- AlVO3 [R3c], start: HSE06: G₀W₀@HSE06 band gap by G0W0 from HSE06 3.61 eV, least direct gap within one spin by G0W0 from HSE06 3.61 eV, splitting of the conduction edge between the spins by G0W0 from HSE06 1.02 eV, splitting of the valence edge between the spins by G0W0 from HSE06 2.66 eV
- VTi2O4 [C2/c, #15], start: HSE06: G₀W₀@HSE06 band gap by G0W0 from HSE06 2.17 eV, least direct gap within one spin by G0W0 from HSE06 2.24 eV, splitting of the conduction edge between the spins by G0W0 from HSE06 0.00 eV, splitting of the valence edge between the spins by G0W0 from HSE06 0.00 eV
- PtVO4 [Cmmm], start: HSE06: G₀W₀@HSE06 band gap by G0W0 from HSE06 1.40 eV, least direct gap within one spin by G0W0 from HSE06 1.42 eV, splitting of the conduction edge between the spins by G0W0 from HSE06 0.00 eV, splitting of the valence edge between the spins by G0W0 from HSE06 0.00 eV
- CrVSe2Cl2 [Pmm2], start: HSE06: G₀W₀@HSE06 band gap by G0W0 from HSE06 1.21 eV, least direct gap within one spin by G0W0 from HSE06 1.45 eV, splitting of the conduction edge between the spins by G0W0 from HSE06 0.94 eV, splitting of the valence edge between the spins by G0W0 from HSE06 0.24 eV
- In2V2O7 [Fd-3m], start: HSE06: G₀W₀@HSE06 band gap by G0W0 from HSE06 1.87 eV, least direct gap within one spin by G0W0 from HSE06 2.47 eV, splitting of the conduction edge between the spins by G0W0 from HSE06 0.26 eV, splitting of the valence edge between the spins by G0W0 from HSE06 1.05 eV
- VScO3 [R-3, #148], start: HSE06: G₀W₀@HSE06 band gap by G0W0 from HSE06 3.16 eV, least direct gap within one spin by G0W0 from HSE06 3.22 eV, splitting of the conduction edge between the spins by G0W0 from HSE06 0.84 eV, splitting of the valence edge between the spins by G0W0 from HSE06 2.67 eV
- V4MgO10 [Amm2, #38], start: HSE06: G₀W₀@HSE06 band gap by G0W0 from HSE06 2.47 eV, least direct gap within one spin by G0W0 from HSE06 2.47 eV, splitting of the conduction edge between the spins by G0W0 from HSE06 0.00 eV, splitting of the valence edge between the spins by G0W0 from HSE06 0.00 eV
- V2ScO6 [Cm, #8], start: HSE06: G₀W₀@HSE06 band gap by G0W0 from HSE06 2.48 eV, least direct gap within one spin by G0W0 from HSE06 2.49 eV, splitting of the conduction edge between the spins by G0W0 from HSE06 0.00 eV, splitting of the valence edge between the spins by G0W0 from HSE06 0.00 eV